Computed values

1. a-InGaZnO4 model prepared by cooling at 3 K/ps, Zn atom (neighbours O at 1.90, 1.95, 2.03 and 2.05 Å; nearest metal In at 2.97 Å; 2.39 Å from the defect) at interstitial H (charge +1; as a hydroxyl; nearest metals Zn at 2.4 Å, Zn at 2.4 Å, In at 2.5 Å, Ga at 2.6 Å and Ga at 2.9 Å): r²SCAN (remark: not checked against measurements; a learned potential made the glass; includes a lasting rearrangement of the glass; without the cell's charged background, about 0.2 eV higher per unit of positive charge; with the core hole its sign may differ) initial-state Zn 1s core-level shift (CLS) from the mean Zn binding energy in the defect-free film -0.11 eV, initial-state Zn 1s core-level binding energy shift relative to the same atom in the defect-free structure 0.18 eV